Calculated properties

Task: estimate the DFT-PBE result for Al3AsSb2 in P3m1 (+3% uniaxial strain along [11-20], other dimensions held).
Answer: average nearest-neighbour interatomic distance 2.605 angstrom, minimum first-shell distance around As 2.510 angstrom and distance from As to its farthest first-shell neighbor 2.622 angstrom

Task: estimate the DFT-PBE result for a freestanding sheet of Ga2TeSe (+1.5% uniaxial strain along a shortest lattice vector).
Answer: average nearest-neighbour interatomic distance 2.540 angstrom, separation of the outermost nuclei along the surface normal 4.901 angstrom, minimum first-shell distance around Te 2.661 angstrom, distance from Te to its farthest first-shell neighbor 2.669 angstrom and in-plane strain perpendicular to the loading direction -0.336 %